DFT results

formula  system  method  remark  oxygen-17 quadrupolar coupling C_Q [MHz]
low-density non-crystalline InGaZnO4 (mass density 5.53 g/cm³)  O atom (bonded to 1 In, 2 Ga and 1 Zn; 3.50 Å from the defect) at interstitial H (charge -1; as H on metal; nearest metals In at 1.9 Å, In at 2.0 Å, Zn at 2.2 Å, Ga at 3.2 Å and Zn at 3.3 Å)  LAK on r²SCAN geometries  such values missed their lab check; a learned potential made the glass; usually not the lowest form at this charge  2.34